First-principles data

Task: estimate the r²SCAN+rVV10 result for a single P adatom on bare CoSi2(111), ending in a Si-Co-Si trilayer.
Answer: distance to the nearest Si atom (at its lowest site) 2.18 Å, height above the clean surface's outermost atom (at its lowest site) 1.06 Å, Bader charge (at its lowest site) -0.66 e and magnitude of its Hirshfeld spin moment (at its lowest site) 0.00 μB